When Cu2CdGe5S12(107) in I-4, No. 82 is calculated with DFT-r2SCAN (remark: may be polar), the surface energy σ is 0.56 J/m2.
When Nd2Ni2In(001) in Immm, No. 71 (nonmagnetic calculation) is calculated with DFT-r2SCAN, the surface energy σ is 1.09 J/m2.
When the (310) surface of spinel CoCr2O4 in Fd-3m is calculated with DFT-r2SCAN (remark: may be polar), the surface energy σ is 1.96 J/m2.
When the (110) surface of La3Bi5O12 in I-43m is calculated with DFT-r2SCAN, the surface energy σ is 0.71 J/m2.
When ZnBeO2(120) in Pna21, No. 33 is calculated with DFT-r2SCAN, the surface energy σ is 1.28 J/m2.
When NaTlO2(10-14) in R-3m, No. 166 is calculated with DFT-r2SCAN, the surface energy σ is 0.58 J/m2.
When PbCu2O4(213) in I41/a, No. 88 is calculated with r²SCAN+U+rVV10, the surface energy σ is 1.40 J/m2.
When the (10-11) surface of Hf7SnO in P3m1 is calculated with DFT-r2SCAN, the surface energy σ is 1.82 J/m2.
We ran r²SCAN+rVV10 on Na3ScF6(10-10) in R-3, No. 148 and found that its surface energy σ is 0.61 J/m2.
We ran DFT-r2SCAN on Ni2GaSi3(120) in C2221, No. 20 (nonmagnetic calculation) and found that its surface energy σ is 1.43 J/m2.
We ran DFT-r2SCAN on Y4Sb3O(112) in I-42d, No. 122 and found that its surface energy σ is 0.83 J/m2.
We ran DFT-r2SCAN on RbZr2S3(0001) in P-3m1, No. 164 and found that its surface energy σ is 0.47 J/m2.